Crystal  Space group  System  Method  Remark  Result
Sn<sub>3</sub>CuAg<sub>2</sub>  R-3c  -  r2SCAN+SOC  -  volume 21.6 Å³/atom
Co<sub>2</sub>PdNi<sub>2</sub>(110) slab  I4/mmm  3.6 Å thick  GGA-PBEsol  -  density of states within about 0.2 eV of the Fermi level 1.513 states/eV per atom; spin polarisation near the Fermi level -79.94 %; largest spin moment on one atom 1.965 μB
MgHfPtZn(110) slab  F-43m  4.5 Å thick  r2SCAN+D3(BJ)+SOC  -  work function 4.13 eV
SrLa4Ag5  P4/mmm  -  GGA-PBEsol  -  density of states within about 0.2 eV of the Fermi level 0.985 states/eV per atom
Mg<sub>3</sub>Ru<sub>2</sub>Ga<sub>3</sub>  P-62m  substitutional platinum on the ruthenium site, site fraction 1/6  rev-vdW-DF2  -  density of states within about 0.4 eV of the Fermi level 0.471 states/eV per atom
GaS  R-3m  Fe substituting for Ga, 1 in 14  LDA  doubtful: the moment doesn't fit the electron count, so bands are partly filled on this k-mesh  net spin moment of the cell 3.459 μB; largest spin moment on one atom 2.813 μB
In<sub>2</sub>Te  -  (110)-oriented slab, slab thickness of about 12 Å  rMS-RPBEl  -  calculated band gap 0.00 eV
Cd<sub>4</sub>HgSeTe<sub>4</sub>  P1  substitutional gallium on the cadmium site (site 4 of 4), site fraction 1/12  r2SCAN+D4+SOC  -  substitution energy 1.09 eV
Au  Fm-3m  W substituting for Au, 1 in 27  GGA-PBEsol  -  substitution energy 2.43 eV
Sr<sub>4</sub>Mg<sub>2</sub>In<sub>6</sub>Al<sub>7</sub>Cd  C2  near pair  r²SCAN  -  shortest distance between the two Cd atoms 3.234 Å
Sc<sub>3</sub>Cu<sub>3</sub>SiGe<sub>2</sub>(10-10) slab  P-62m  11.1 Å thick  HSE06  -  density of states within about 0.2 eV of the Fermi level 0.161 states/eV per atom
Zr<sub>4</sub>Cu<sub>6</sub>AlGa  Fmm2  -  r2SCAN-L  doubtful: it includes the strain energy of another functional's geometry  energy of formation -0.25 eV/atom
Sn<sub>2</sub>Ge<sub>3</sub>Se<sub>4</sub>Te(010) slab  Cm  8.2 Å thick  r2SCAN+SOC  doubtful: it includes the strain energy of another functional's geometry  surface energy 0.22 J/m2
Sc<sub>3</sub>GaO(10-10) slab  P6<sub>3</sub>/mmc  21.0 Å thick  GGA-PBEsol  -  calculated band gap 0.00 eV
Ni<sub>2</sub>Pt<sub>2</sub>Al<sub>5</sub>Si<sub>3</sub>  Fmm2  -  LDA  -  density of states within about 0.4 eV of the Fermi level 0.322 states/eV per atom
ScZrRuFe(110) slab  F-43m  6.7 Å thick  r²SCAN  -  net moment 0.43 μB/atom
PtAl<sub>4</sub>Si  P4/mmm  neutral platinum-on-aluminum antisite, pure-element reservoirs, 24-atom supercell  LDA  doubtful: it includes the strain energy of another functional's geometry  defect formation energy -0.56 eV
Ag<sub>11</sub>AuSn<sub>4</sub>  Pm  long dopant–dopant distance  HSE03  doubtful: it includes the strain energy of another functional's geometry  interaction energy of the pair (negative for attraction) 0.031 eV
Ca2Mn2O2SSe  P1  Cu substituting for Mn (9-fold site), 1 in 8  LDA  -  net spin moment of the cell 4 μB; largest spin moment on one atom 4.476 μB
Mg3Y3PdCu2  P-62m  -  GGA-PBEsol  -  elastic constant C33 78.92 GPa; elastic constant C44 29.94 GPa; Poisson's ratio (Hill average) 0.372; longitudinal speed of sound in a polycrystal 4.294 km/s; transverse speed of sound in a polycrystal 1.936 km/s; elastic Debye temperature 236.0 K
Au<sub>3</sub>Zn<sub>13</sub>  Amm2  neutral gold-on-zinc antisite (site 4 of 7), simulation box of 32 atoms  HSEsol  doubtful  density of states within about 0.4 eV of the Fermi level 0.227 states/eV per atom
ZrAgZn<sub>2</sub>  Fm-3m  substitutional magnesium on the zinc site, site fraction 1/16  BLYP  doubtful: it includes the strain energy of another functional's geometry  substitution energy 0.10 eV
La<sub>3</sub>ScO<sub>6</sub>(010) slab  Amm2  18.7 Å thick  HSE06  -  electron affinity 1.50 eV
NaCuZrTe<sub>3</sub>(001) slab  Pnma  5.4 Å thick  r²SCAN  -  surface energy 0.25 J/m2
Cu<sub>8</sub>P  I4/mmm  -  SevenNet-0 (machine-learned potential)  -  energy of formation -0.02 eV/atom
Pt<sub>2</sub>CuGa(100) slab  I4/mmm  4.0 Å thick  HISS+SOC  doubtful  density of states within about 0.2 eV of the Fermi level 0.328 states/eV per atom
NiAg<sub>2</sub>Cu<sub>4</sub>  R3m  -  WC  doubtful: it includes the strain energy of another functional's geometry  energy of formation 0.14 eV/atom
Ga<sub>2</sub>SiS  I-42d  -  HSE06  -  lattice constant a 5.547 Å; density 3.825 g/cm³; mean distance from S to its 4 nearest neighbours 2.448 Å
W4ReS9Te  Cm  -  HSEsol  -  largest spin moment on one atom 0.735 μB
AgCuIn<sub>2</sub>Te<sub>4</sub>  I-42m  -  r²SCAN  -  energy of formation -0.37 eV/atom
CdMg<sub>4</sub>ZnO<sub>6</sub>  Cm  neutral magnesium vacancy defect (site 1 of 4), pure-element reservoirs, 36-atom supercell  GGA-PBEsol  -  defect formation energy 8.48 eV
ordered Sn<sub>0.25</sub>Si<sub>0.75</sub>(100) slab  Pmmn  H-passivated thin film, t = 8.1 Å  MS-B86bl  -  electron affinity 3.24 eV